Simulation summary

| Compound | Space group | Functional | Remark | Result |
|---|---|---|---|---|
| Cs₂TeO₄ | I4/mmm, No. 139 | HSE06 | without LO-TO splitting | top optical phonon 764 cm⁻¹ |
| Ag₂LiSbS₄ | I-4, No. 82 | HSE12s | - | volume 23.6 Å³ per atom |
| ZnBe₃Se₃Te | Pm, No. 6 | evGW0@r2SCAN | - | calculated smallest direct gap 3.296 eV |
| BiBa₂KO₅ | Immm, No. 71 | r2SCAN+D3(BJ) | - | calculated smallest direct gap 2.028 eV |